First-principles data

Al₅GaP₆ (P4̄m2), at 2 GPa; M08-SO; calculated minimum vertical band gap 4.119 eV
SnZn₃Mg₃O₈ (C2/m); SevenNet-l3i5 (machine-learned potential); lowest ω_opt(Γ) (< 0 if imaginary) 52.61 cm⁻¹
In₃Zn₃Ag₃TiZr₂ (Cmm2); hybrid DFT (HSE06); calculated electronic band gap 0.00 eV
Al2BP3 (Imm2); DFT (LDA); calculated minimum vertical band gap 0.977 eV
BiLa₂Sb (P4/mmm); r2SCAN+rVV10; N(E) within ~0.2 eV of E_F 0.080 states/eV per atom
HgCsF (P4/nmm); PET-MAD-S 1.6 (machine-learned potential) (remark: without LO-TO splitting); highest-frequency Γ mode without LO–TO splitting 162 cm⁻¹
Mg₂SrN₂ (P3̄m1); DFT (r2SCAN) (remark: without LO-TO splitting); highest-frequency Γ mode without LO–TO splitting 511 cm⁻¹
B3 magnesium oxide; GW (G0W0 from r2SCAN); calculated electronic band gap 6.12 eV [lab value: MgO (Fm-3m): band gap = 8.0 eV (probably optical gap)]
CuYCaSi (F4̄3m); PET-OMat-S (machine-learned potential); lowest ω_opt(Γ) (< 0 if imaginary) 87.96 cm⁻¹
Al₆Hf₂Y (P6/mmm); r2SCAN+SOC; calculated electronic band gap 0.00 eV
Y₄Sb₃As (Pm3̄m); DFT-PBEsol; G_VRH 41.82 GPa; Young's modulus (Voigt–Reuss–Hill average) 104.4 GPa; ω_max(Γ) of the simulation cell 190.6 cm⁻¹; E_mix (ref. YSb and YAs, both Fm3̄m) 39.42 meV/atom; Poisson's ratio from the Hill-averaged bulk and shear moduli 0.248; longitudinal sound velocity v_l (polycrystalline) 4.555 km s⁻¹
SnCu₆TeSe₄S₄ (Imm2); DFT-PBEsol (remark: without LO-TO splitting); highest-frequency Γ mode without LO–TO splitting 349 cm⁻¹
NbTa₂HfC₄ (Pmm2), at the lattice parameters of HfTa₂VC₄; r2SCAN-L; N(E) within ~0.2 eV of E_F 0.316 states/eV per atom
stannite Cu2ZnGeS4 (I-42m), +2.4% uniaxial strain along [001], other dimensions held; HISS; calculated electronic band gap 2.32 eV [lab value: unstrained Cu2ZnGeS4 (stannite, I-42m): band gap = 2.25 eV (300 K, direct)]
Mg₂Rb₂AsSb (P4mm); DFT (r2SCAN); calculated minimum vertical band gap 1.518 eV
Rh₂Ta (P6₃/mmc); optPBE-vdW; N(E) within ~0.2 eV of E_F 0.902 states/eV per atom
Ag₃NaRb₂Cs₂S₄ (Fmm2); DFT-PBEsol (remark: doubtful); relative permittivity ε_r (electronic contribution, averaged over directions) 5.370; long-wavelength refractive index n_∞ averaged over polarisation directions 2.317
MgZn4SeTe4 (Imm2); DFT (r2SCAN); calculated minimum vertical band gap 1.823 eV
Ga₂AgLiS₄ (I4̄2m); PET-MAD-S 1.6 (machine-learned potential); bulk modulus B 56 GPa
WMoO₅ (I4mm); PBEsol+DMFT; largest lasting magnetic moment of any d shell in the paramagnetic regime 0.336 Bohr magnetons; maximum instantaneous local moment of a d shell 1.665 Bohr magnetons; quasiparticle mass enhancement factor m*/m_b 1.246
Be₂HgCd₂Se₅ (R3m); hybrid DFT (HSE06); lowest ω_opt(Γ) (< 0 if imaginary) 24.25 cm⁻¹
Zn₂La₃ (Immm); rev-vdW-DF2; N(E) within ~0.2 eV of E_F 1.322 states/eV per atom
WScMg₂S₆ (R3); r2SCAN+D3(BJ)-ATM; formation energy from the elements -1.35 eV/atom
Al₂Mn₂Ge (P3̄m1); hybrid DFT (HSE06) (remark: doubtful); G_VRH 25.02 GPa; Young's modulus (Voigt–Reuss–Hill average) 63.65 GPa; elastic tensor component C11 100.5 GPa; elastic tensor component C12 43.56 GPa; elastic tensor component C13 1.74 GPa; elastic tensor component C33 124.3 GPa
Ca6Sn2O (Fm-3m); vdW-DF-cx (remark: doubtful: it includes the strain energy of another functional's geometry); formation energy from the elements -1.26 eV/atom
Ga₂In₂AsSb₃ (P4̄m2); DFT (r2SCAN) (remark: without LO-TO splitting); highest-frequency Γ mode without LO–TO splitting 219 cm⁻¹
Mg2AlGa3O8 (R-3m); r2SCAN+D3(BJ); relative permittivity ε_r (electronic contribution, averaged over directions) 3.300; long-wavelength refractive index n_∞ averaged over polarisation directions 1.817; birefringence (n_e − n_o) -0.027
MoNiGa (P-62m), on the lattice of TaNiGa; DFT (r2SCAN); ⟨d_NN⟩ 2.454 angstrom; average distance from the Mo site to its 11 nearest neighbors 2.766 angstrom
AlGa₃PAs₃ (R3m), +2.4% (112̄0) biaxial strain; DD-r2SCANH; calculated minimum vertical band gap 1.427 eV
SnGaMn (I4mm), +0.5% (001) biaxial strain; hybrid DFT (HSE06); N(E) within ~0.4 eV of E_F 0.393 states/eV per atom; highest spin moment of any atom 4.453 Bohr magnetons; total energy per atom referenced to zero strain 0.405 meV/atom; average in-plane stress (tensile positive) 0.528 GPa
Au2BrI (P42cm); rVV10; bulk modulus B 21 GPa
tantalum digermanide (Fddd); PET-OMAD-S (machine-learned potential) (remark: without LO-TO splitting); highest-frequency Γ mode without LO–TO splitting 270 cm⁻¹